Task: estimate the transition-state theory on ωB97M-V//r2SCAN+rVV10 with a CCSD(T) cluster correction result for the reaction SiH4(g) + H* → SiH3* + H2(g) (exchange with a surface group; the molecule's Si atom gives one of its own H atoms to the leaving group, and takes the surface's) at a surface Si atom on hydrogen-passivated silicon (111) surface (1.15 nm² surface cell) (remark: not checked against measurements).
Answer: log10 of the gas-surface reaction rate in s⁻¹ per free site at a reactant gas pressure of 1 Torr and 400 °C -12.1, log10 of the gas-surface reaction rate in s⁻¹ per free site at a reactant gas pressure of 1 Torr and 600 °C -7.9, log10 of the gas-surface reaction rate in s⁻¹ per free site at a reactant gas pressure of 1 Torr and 800 °C -5.2 and log10 of the gas-surface reaction rate in s⁻¹ per free site at a reactant gas pressure of 1 Torr and 1000 °C -3.3